SnCu4Pd in No. 216 was studied in PBEsol, where its K_0 equals 146 GPa.
NiPt2Mg in No. 12 was studied in r2SCAN, where its electronic density of states near the Fermi level (within about 0.4 eV) equals 0.649 states/eV per atom, its DOS spin polarization near E_F equals -41.14 % and its maximum site-projected spin moment equals 0.847 μ_B.
Within SevenNet-0 (machine-learned potential), NiCo3Nb2Si4 in No. 21 is found to have a K_0 of 201 GPa.
Within r2SCAN, InK4I3Br2 in No. 12 (ε_[010] = +1%, uniaxial) is found to have an atomic volume of 41 A^3/atom.
Mg2ZnSe2Te in I-4m2 was studied in PBEsol, where its low-frequency dielectric constant equals 9.
B2NSb in No. 160 was studied in r2SCAN, where its electronic density of states near the Fermi level (within about 0.2 eV) equals 0.104 states/eV per atom.
Within PBEsol, In3Co3Ir3HfLu2 in No. 44 (remark: not the ground state) is found to have an electronic density of states near the Fermi level (within about 0.4 eV) of 0.492 states/eV per atom, a DOS spin polarization near E_F of 18.48 %, a frequency of the highest optical mode at Γ in the computed cell of 195.3 cm-1, a maximum site-projected spin moment of 0.584 μ_B and an excess enthalpy over a mechanical mixture of F-43m LuIrCoIn and F-43m HfIrCoIn of -10.35 meV atom⁻¹.
SmKSe2 in No. 166 (under 1 GPa pressure) was studied in SCAN+rVV10, where its magnetization M equals 1.2 μB/atom.